Simulation summary

| formula | theory | remark | result |
|---|---|---|---|
| a-Zn₀.₉Al₀.₁O₁.₀₅ gate dielectric on GaN | dielectric-dependent PBE0 | a learned potential made the glass | calculated insulator gap 3.342 eV |
| bilayer ZrNbS4 | r2SCAN+rVV10 | - | normal stiffness 71.0 GPa/nm; shear stiffness 21.0 GPa/nm; gap between the layers' outermost nuclei 2.905 Å |